DFT results

* Ca4Ag3Ge in R-3m, neutral missing Ca atom (8-fold site), 32-atom supercell, elemental reference states: hybrid DFT (HSE06) (remark: doubtful: it includes the strain energy of another functional's geometry) formation energy 1.3 eV